La$_5$Ru$_2$Zn (No. 69), $\mathrm{Hf_{La}}$ (3-fold site), 1 in every 20 substituted
functional: DFT-HSE06
density of states within about 0.4 eV of the Fermi level: 0.761 states/eV per atom

SrAg$_2$SbAs (No. 129)
functional: DFT-HSE06
remark: doubtful: it includes the strain energy of another functional's geometry
formation energy: -0.47 eV per atom